Simulation summary

| crystal | symmetry | case | functional | remark | effective mass of electrons [m0] |
|---|---|---|---|---|---|
| InGa3Al4Sb7As | P1 | - | r2SCAN | - | 0.09 |
| In2AlGa3P6 (indium aluminum gallium phosphide) | Cm | - | r2SCAN | doubtful | 0.26 |
| Li4SSe | P4/mmm | - | vdW-DF2 | - | 0.39 |
| platinum disulfide (PtS2) | R-3m | isolated sheet, 3-layer | HSE06+D3 | - | 0.34 |